Computed values

1. InCu2ScO4 (space group P2/m), +0.5% (001) biaxial strain: mBJ calculated minimum direct band gap 1.538 eV
2. In2SeS, sheet: PBE0@PBE calculated minimum direct band gap 3.355 eV